Calculated properties

| crystal | space group | functional | formation energy [eV/atom] |
|---|---|---|---|
| (CH4)2(S6) | P-3, trigonal | r²SCAN+rVV10 | -0.14 |
| CuGaSiTe4 | I222, orthorhombic | DFT-HSE06 | -0.19 |
| BaTi10Ga26O5 | I4/mmm, tetragonal | DFT-r2SCAN | -0.87 |
| hafnium dichloride | P63/mmc, hexagonal | HSE06+D3 | -1.79 |
| TlAl7Cr8Sb8O48 | Cmm2, orthorhombic | DFT-r2SCAN | -2.13 |
| MgNi | Cmcm, orthorhombic | DFT-r2SCAN | -0.01 |
| Nb2Mn2FeSi | C2/m, monoclinic | DFT-r2SCAN | -0.35 |
| Mg2RuAl | P4mm, tetragonal | DFT-r2SCAN | -0.27 |
| WTcIr2 | P4/mmm, tetragonal | DFT-r2SCAN | -0.30 |
| SrCaCuO2I2 | I4mm | r²SCAN+U+rVV10 | -2.01 |
| La4YON4 | R-3m, rhombohedral | r²SCAN+rVV10 | -2.01 |
| CdSc2Se4 | Fd-3m | DFT-r2SCAN | -1.63 |